compound & case & functional & remark & result \\
\hline
H2O/a-HfO2 with 6.7 surface OH groups per nm² & coverage 0.84 per nm², intact & r²SCAN+rVV10 & one small patch, and a learned potential made the glass & surface preparation energy (distortion to the adsorption geometry) 0.42 eV; adsorbate preparation energy 0.03 eV; interaction energy of adsorbate and substrate frozen in their adsorbed geometries -1.41 eV; Ec^nl contribution to E_ads -0.16 eV; change in zero-point energy upon adsorption 0.13 eV; maximum adsorbate vibrational wavenumber (harmonic approximation) 3722 cm-1 \\
Mo(CO)6 adsorbed on hydroxylated rutile SnO2(110), with 4.7 terminal OH and 4.7 bridging OH per nm² & coverage 0.78 per nm², intact & r²SCAN+rVV10 & - & surface preparation energy (distortion to the adsorption geometry) 0.02 eV; adsorbate preparation energy 0.06 eV; interaction energy of adsorbate and substrate frozen in their adsorbed geometries -0.53 eV; Ec^nl contribution to E_ads -0.40 eV \\
atomic Cl adsorbed on α-cristobalite SiO2(101) with 4.9 OCH3 per nm² & coverage 0.61 per nm² & r²SCAN+rVV10 & at best metastable, as a reacted form is lower in r2SCAN+rVV10 & surface preparation energy (distortion to the adsorption geometry) 0.66 eV; interaction energy of adsorbate and substrate frozen in their adsorbed geometries -1.36 eV; Ec^nl contribution to E_ads -0.11 eV; change in zero-point energy upon adsorption 0.02 eV; maximum adsorbate vibrational wavenumber (harmonic approximation) 235 cm-1 \\
AlMe2Cl adsorbed on Si(111), with one OH on each top Si atom & coverage 0.87 per nm², intact & r²SCAN+rVV10 & an idealized termination & surface preparation energy (distortion to the adsorption geometry) 0.57 eV; adsorbate preparation energy 0.50 eV; interaction energy of adsorbate and substrate frozen in their adsorbed geometries -2.64 eV; Ec^nl contribution to E_ads -0.33 eV \\
AsH3 on clean Ru(0001) & coverage 0.99 per nm², intact & r²SCAN+rVV10 & at best metastable, as a reacted form is lower in r2SCAN+rVV10 & surface preparation energy (distortion to the adsorption geometry) 0.06 eV; adsorbate preparation energy 0.06 eV; interaction energy of adsorbate and substrate frozen in their adsorbed geometries -1.58 eV; Ec^nl contribution to E_ads -0.28 eV; change in zero-point energy upon adsorption 0.06 eV; maximum adsorbate vibrational wavenumber (harmonic approximation) 2194 cm-1 \\
WCl5 on H-terminated Si0.5Ge0.5(100)-(2×1), with one H per dimer atom & coverage 0.82 per nm², intact & r²SCAN+rVV10 & one random arrangement of the alloy & surface preparation energy (distortion to the adsorption geometry) 0.17 eV; adsorbate preparation energy 0.33 eV; interaction energy of adsorbate and substrate frozen in their adsorbed geometries -1.38 eV; Ec^nl contribution to E_ads -0.48 eV; change in zero-point energy upon adsorption 0.02 eV; maximum adsorbate vibrational wavenumber (harmonic approximation) 387 cm-1 \\
[Al(NMe2)3]2 adsorbed on hydroxylated α-Al2O3(0001), with 15.3 bridging OH per nm² & coverage 0.73 per nm², intact & r²SCAN+rVV10 & - & surface preparation energy (distortion to the adsorption geometry) 0.03 eV; adsorbate preparation energy 0.07 eV; interaction energy of adsorbate and substrate frozen in their adsorbed geometries -1.09 eV; Ec^nl contribution to E_ads -0.71 eV \\
EtSH adsorbed on TiN(111), with a full layer of O in the places of the next N, and H on one O in three & coverage 1.08 per nm², intact & r²SCAN+rVV10 & an idealized termination & surface preparation energy (distortion to the adsorption geometry) 0.03 eV; adsorbate preparation energy 0.00 eV; interaction energy of adsorbate and substrate frozen in their adsorbed geometries -0.72 eV; Ec^nl contribution to E_ads -0.28 eV \\